Computed values

With r2SCAN+SOC, we obtain for trigonal Re₂SSeTe₂ in P3m1 (remark: doubtful) a magnetization M of 0.2 μB per atom. With GGA-PBEsol, we obtain for monoclinic Rh₂Co₃Ni in C2/m a magnetization M of 1.1 μB per atom. Calculations on tetragonal MnGa₂ in P4/mmm with rSCAN yield a magnetization M of 0.7 μB per atom. Calculations on Sc2IrCo in Fm-3m with DFT-LDA yield a magnetization M of 0.0 μB per atom. With GGA-PBEsol, we obtain for tetragonal PdNi₂Al in P4/mmm (P = 5 GPa) a magnetization M of 0.2 μB per atom. Calculations on trigonal Er₃Sb₂Te in P-3m1 (at the lattice parameters of Y₃Sb₂Te) with HSE06 hybrid DFT (remark: doubtful: the cell isn't fully relaxed) yield a magnetization M of 1.4 μB per atom. With mTASK, we obtain for hexagonal RbVBr₃ in P6₃/mmc (remark: not the ground state) a magnetization M of 0.6 μB per atom. With HISS, we obtain for monoclinic MgMn₂HgTe₄ in Pm (remark: not the ground state) a magnetization M of 1.2 μB per atom. Calculations on CrRh2Sn in I4/mmm with r2SCAN meta-GGA yield a magnetization M of 0.0 μB per atom. Calculations on tetragonal Sr₂FeO₂F₂ in I4/mmm (uniaxial strain ∥ [110]: -1.2%) with r2SCAN meta-GGA yield a magnetization M of 0.5 μB per atom. Calculations on rhombohedral IrCo₄ in R-3m with DFT-LDA yield a magnetization M of 1.3 μB per atom. Calculations on cubic Mg₃FeO₄ in Pm-3m with mBEEF (remark: not the ground state) yield a magnetization M of 0.0 μB per atom. With HSE06 hybrid DFT, we obtain for Cr3Al in Fm-3m (on the lattice of Co3Al) (remark: doubtful) a magnetization M of 0.8 μB per atom. Calculations on MnFe2Ga in Fm-3m with PBEsol+SOC (remark: not the ground state) yield a magnetization M of 0.5 μB per atom. Calculations on rhombohedral CaMnSiCO₆ in R3 with DD-RSH-CAM yield a magnetization M of 0.5 μB per atom. Calculations on cubic Gd₃ScO in Pm-3m ((001) in-plane biaxial strain of +1.2%) with HISS (remark: not the ground state) yield a magnetization M of 5.0 μB per atom.